LDA gives orthorhombic IrNiRhAl4 in Amm2, #38 a near-Fermi-level density of states (DOS, window half-width ≈ 0.4 eV) of 0.396 states/eV per atom. BLYP predicts that the (010) face of orthorhombic WSi2C3 in Imm2, #44 (19.1 Å thick film) (remark: doubtful: it includes the strain energy of another functional's geometry) has a surface energy γ of 1.40 J/m². rMS-RPBEl gives a Sb atom occupying a Se lattice site (site 4 of 4) in rhombohedral BeZn3Se4 in R3m, #160 (substitution level 1/16) (remark: doubtful: the moment doesn't fit the electron count, so bands are partly filled on this k-mesh) a theoretical widest DOS gap near the Fermi level EF of 1.121 eV and a theoretical HOMO-LUMO gap of 0.000 eV. HSE06 gives the (11-20) face of trigonal RuNi in P3m1, #156 (7.9 Å thick film) a work function of 4.45 eV. r²SCAN gives tetragonal La2Au2Ga in P4/mbm, #127 a cell parameter a of 8.014 angstrom, a c of 4.019 angstrom, a mass per unit volume of 9.540 g/cm3, a mean nearest-neighbour distance of 2.971 angstrom and a min. internuclear distance of 2.853 angstrom. GGA-PBEsol gives SrB2PtO6 in R-3 a ΔHf of -2.10 eV atom⁻¹. r²SCAN gives tetragonal Cu3Sc3SiSe8 in P-4, #81 a V/N of 24.7 Å^3/atom. BEEF-vdW predicts that a S atom occupying a Te lattice site in trigonal HfPtSe2Te2 in P-3m1, #164 (substitution level 1/8) has a near-Fermi-level density of states (DOS, window half-width ≈ 0.4 eV) of 0.183 states/eV per atom. DD-r2SCANH gives a Hf atom occupying a Pb lattice site in rock-salt lead(II) telluride (substitution level 1/16) (remark: doubtful: a hybrid seldom loses a moment, so this one has probably kept a false state from its start) a theoretical widest DOS gap near the Fermi level EF of 1.374 eV, a net spin magnetization integrated over the cell of 0.000 μ_B and a maximum site-projected spin moment of 0.000 μ_B. Measurements on undoped PbTe (cubic, Fm-3m) find a band gap of 0.31 eV (298 K). GGA-PBEsol predicts that orthorhombic Ba2IrPdIn4 in Amm2, #38 has a θD from elastic constants of 194.3 K. r²SCAN gives orthorhombic TiMoCo6 in Pmm2, #25 (remark: doubtful) a near-Fermi-level density of states (DOS, window half-width ≈ 0.4 eV) of 0.829 states/eV per atom, an electron spin polarization in an energy window around EF of -42.20 % and a maximum site-projected spin moment of 1.592 μ_B. HSE06 predicts that a Sb atom occupying an As lattice site in half-Heusler TiIrAs (substitution level 1/16) has a theoretical widest DOS gap near the Fermi level EF of 1.572 eV and a theoretical HOMO-LUMO gap of 1.572 eV. BEEF-vdW gives rhombohedral Y8C3N in R-3m, #166 (remark: doubtful: it includes the strain energy of another functional's geometry) a ΔHf of -0.54 eV atom⁻¹. GGA-PBEsol gives monoclinic ordered Hg0.2Zn0.3Cd0.5S0.4Se0.6 in Cm, #8 a V/N of 25.1 Å^3/atom. HSE03 gives a Sb atom occupying a Bi lattice site (5-fold site) in tetragonal AuSnBi2 in P4/nmm, #129 (substitution level 1/16) a near-Fermi-level density of states (DOS, window half-width ≈ 0.4 eV) of 0.494 states/eV per atom. optB88-vdW gives an As atom occupying a S lattice site (site 5 of 5) in monoclinic ordered ZrS1.25Se0.25Te0.5 in Pm, #6 (substitution level 1/15) (remark: doubtful: it includes the strain energy of another functional's geometry) a substitutional energy of 2.19 eV.